Simulation summary

Q: What does r2SCAN meta-GGA give for Hf3ZrTa4Nb4 (Cm)?
A: The near-Fermi-level density of states (DOS, window half-width ≈ 0.4 eV) is 1.210 states/eV per atom and the mixing enthalpy with respect to P3m1 HfTaNb and P3m1 ZrTaNb is 0.134 meV per atom.

Q: What does DFT (PBEsol) give for a neutral aluminum vacancy (site 1 of 5) in Al10Cu3Ru2 (P-1, #2) (supercell size: 30 atoms)?
A: The near-Fermi-level density of states (DOS, window half-width ≈ 0.4 eV) is 0.437 states/eV per atom.

Q: What does DFT (PBEsol) give for W7Mo (Im-3m)?
A: The near-Fermi-level density of states (DOS, window half-width ≈ 0.4 eV) is 0.496 states/eV per atom.

Q: What does r²SCAN+SOC give for ScPt2Ga7 (I4/mmm)?
A: The near-Fermi-level density of states (DOS, window half-width ≈ 0.4 eV) is 0.263 states/eV per atom.

Task: estimate the r²SCAN+SOC result for Pt substituting for Cu (next to 2 Cu and 4 Zn) in Ba2Cu4Zn5 (C2/m) (25% Pt).
Answer: near-Fermi-level density of states (DOS, window half-width ≈ 0.4 eV) 0.411 states/eV per atom

Task: estimate the DFT-LDA result for FeO3Tl (R-3, #148) (remark: not the ground state).
Answer: near-Fermi-level density of states (DOS, window half-width ≈ 0.4 eV) 0.469 states/eV per atom, spin polarization near E_F -16.00 % and maximum local spin moment 1.882 μB

Q: What does r2SCAN meta-GGA give for lutetium at the yttrium position in Al2Cu3Y (Cmcm, #63) (substituted fraction x = 1/4)?
A: The near-Fermi-level density of states (DOS, window half-width ≈ 0.4 eV) is 0.393 states/eV per atom.

Task: estimate the HSE12s result for AgPt (Pmmn, #59).
Answer: near-Fermi-level density of states (DOS, window half-width ≈ 0.4 eV) 0.326 states/eV per atom

Q: What does HISS give for a neutral carbon vacancy in CNTi3Zn (P-3m1, #164) (supercell size: 48 atoms)?
A: The near-Fermi-level density of states (DOS, window half-width ≈ 0.4 eV) is 0.322 states/eV per atom.

Task: estimate the DFT (PBEsol) result for aluminum at the iridium position in IrNb (P4/mmm, #123) (substituted fraction x = 1/16).
Answer: near-Fermi-level density of states (DOS, window half-width ≈ 0.4 eV) 0.776 states/eV per atom

Task: estimate the HSE06 hybrid DFT result for cobalt at the platinum position in LaMg2Pt2 (I4/mmm, #139) (substituted fraction x = 1/10).
Answer: near-Fermi-level density of states (DOS, window half-width ≈ 0.4 eV) 0.400 states/eV per atom

Task: estimate the DFT (PBEsol) result for rhenium at the manganese position (8-fold site) in Al4Mn3 (I4/mmm, #139) (substituted fraction x = 1/15).
Answer: near-Fermi-level density of states (DOS, window half-width ≈ 0.4 eV) 0.682 states/eV per atom, spin polarization near E_F -30.44 %, net μ_spin per cell 2.773 μB and maximum local spin moment 1.105 μB